DFT results

formula	theory	remark	electronic reaction energy [eV]	reaction free energy with each gas at 1 bar (200 °C) [eV]	reaction free energy with each gas at 1 bar (300 °C) [eV]	reaction free energy with each gas at 1 bar (400 °C) [eV]
reaction 3 MoI4(g) + 2 SiH3N(CH3)2(g) → Mo3Si(s) + SiI4(g) + 2 CH3NCH2(g) + 8 HI(g)	optB88-vdW//rev-vdW-DF2	this method missed its lab check, putting depositions too far uphill	2.82	-1.23	-1.93	-2.63